First-principles data

| Crystal | Symmetry | System | Theory | Remark | Result |
|---|---|---|---|---|---|
| CO2 adsorbed on H-terminated Si(100)-(2×1) with one H per dimer atom | - | intact molecule, surface coverage 0.85 nm^-2 | HSE06-D3//r2SCAN+rVV10 | not checked against measurements; at best metastable, as a reacted form is lower in r2SCAN+rVV10 | adsorption energy E_ads (negative = exothermic) -0.19 eV |
| amorphous InGaZnO4 with 6.9 OH/nm² | - | reaction O-Si(OEt)3* + H2O → O-Si(OH)(OEt)2* + EtOH (co-reactant's ligand exchange; following O-H* + Si(OEt)4 → O-Si(OEt)3* + EtOH; the grafted Si is bonded to one O of the surface), cell cross-section 1.16 nm² parallel to the surface | ωB97M-V//r2SCAN+rVV10 | not checked against measurements; one patch of a glass that a learned potential made | binding energy before reaction (negative if bound) -0.93 eV; E_rxn (separated products vs. separated reactants) 0.25 eV; best-site reaction energy including product desorption, from separated reactants to separated products (best of the sites found) 0.15 eV; energy change from separated reactants to products still adsorbed on the surface -0.50 eV; desorption energy E_des (gaseous product) 0.74 eV |
| gaseous CoOF2⁻ | - | quintet, anion of: difluorooxocobalt | ωB97X-D3(BJ) | - | charge on the Co atom from Hirshfeld population analysis (HPA) 0.33 e; charge on the O atom from Hirshfeld population analysis (HPA) -0.49 e; per-atom F Hirshfeld charge -0.42 e; Hirshfeld atomic spin population of cobalt 2.91; Hirshfeld atomic spin population of oxygen 0.82; Hirshfeld spin population on each F atom 0.14 |
| missing O atom at the (110) 180° domain wall of ferroelectric orthorhombic HfO2 (space group Pca2₁) | - | with the tetragonal pattern reversed and the polar layers in register, charge +2, defect at (0.25, 0.75, 0.25) of the non-polar parent's cell, 3-fold O site, one defect per 73 Å² of wall | HSE06 on r2SCAN+rVV10 geometries | not checked against measurements; uncorrected for its images' field, which can attract the wall | defect–wall interaction energy, with attraction counted as positive 1.014 eV; absolute value of the defect energy difference between the two domains 0.003 eV |
| gaseous FeH2(CO) | - | name: carbonyldihydridoiron | B2GP-PLYP-D3(BJ)//ωB97X-D3(BJ) | not checked against measurements; spin-contaminated | vertical photodetachment energy of the anion 1.80 eV |
| [Cu(C3H4N2)(H2O)4]2+ = [Cu(C3H4N2)(OH)(H2O)3]+ + H+ (aqueous) | - | ligand, in any protonation state: imidazole | ωB97M-V/C-PCM//B3LYP-D4 with no outer waters and a literature proton hydration energy | the same calculation in ωB97M-V/SMD missed its lab check | pK_a at 25 °C 3.2 |
| amorphous SiO2 with a surface OH density of 4.1 nm⁻² | - | etch step (*O)2SiF2 + HBr(g) → (*O)SiBrF2 + *OH (HBr breaking the Si-O back bond; once the site has reacted with 1 HF), cleavage of the 1.61 Å bond of the Si initially coordinated by F at 1.57 and 1.58 Å and O at 1.60 and 1.61 Å, cell area 1.45 nm² | rev-vdW-DF2//r2SCAN+rVV10 | r2SCAN+rVV10 missed its lab check on barriers; one patch of a glass that a learned potential made; one site of one small amorphous model; the surface is metastable, as it has a lower form | E_a (from the adsorbed state) 1.24 eV; relative TS energy (separated reactants = 0) 0.84 eV; reverse barrier height 0.84 eV |
| amorphous mixed oxide of indium, gallium and zinc in the atomic proportions 1:1:4 | - | Zn atom (bonded to 4 O at 1.92 to 2.03 Å), melt-quench model no. 3, without defects | r2SCAN with semicore states | such values missed their lab check; a learned potential made the glass | ⁶⁷Zn quadrupolar coupling constant C_Q -18.4 MHz |
| the gas-phase dissociative ionization e⁻ + Rh(OAc)3 → Rh(OAc)2⁺ + OAc + 2 e⁻ | - | - | B2GP-PLYP-D3(BJ)//ωB97X-D3(BJ) | not checked against measurements; a ground state's spin is unsure | thermodynamic energy threshold E_thr at 0 K 11.55 eV |
| gaseous ZnEt(PMe3) | - | name: ethyl(trimethylphosphine)zinc | ωB97M-V//ωB97X-D3(BJ) | not checked against measurements | AIE 4.40 eV |
| gaseous ZrF4(C2H4) | - | name: (ethylene)tetrafluorozirconium | ωB97M-V without VV10//ωB97X-D3(BJ) | - | dipole moment 3.04 D |
| ruthenium metal (Ru) | P6_3/mmc | (30-34) facet, vicinal, unreconstructed, terrace plane: (10-11), terrace termination: short d_12, edge termination: lowest PBEsol energy, min. CN: 7 (Ru) | DFT-PBEsol | not checked against measurements | surface formation energy 3.5 J m⁻² |
| orthorhombic copper germanide | - | orientation average, monocrystalline, completely diffuse surface scattering, lattice constant a < b | RPBE + a Boltzmann size-effect model | not checked against measurements; its bulk resistivity comes from a calculation that missed its lab check | electrical resistivity as a 5 nm thin film at 295 K 19.3 μΩ cm; electrical resistivity as a 10 nm thin film at 295 K 14.6 μΩ cm; electrical resistivity as a 20 nm thin film at 295 K 12.0 μΩ cm; electrical resistivity as a 50 nm thin film at 295 K 10.5 μΩ cm |
| hexafluorobutadiene adsorbed on bare Cu(111) | - | intact molecule, surface coverage 1.14 nm^-2 | rev-vdW-DF2 | the same calculation in r2SCAN+rVV10 missed its lab check | adsorption energy E_ads (negative = exothermic) -0.22 eV |
| Ru2Al3 | I4/mmm | point defect Ni_Al, Wyckoff position 4e (Al) | PBEsol + defect scattering theory | not checked against measurements; it's magnetic in only some functionals | direction-averaged residual resistivity per atomic percent in the dilute limit 39.9 μΩ cm per at.% |
| Cu at the Σ3 (111)[1-10] symmetric tilt grain boundary of bcc Mo | - | preferred interstitial site, areal solute density 1/0.69 nm⁻² | DFT (r2SCAN) | this method missed its lab check | segregation energy ΔE_seg from a bulk Mo substitutional site (negative if bound) -0.74 eV |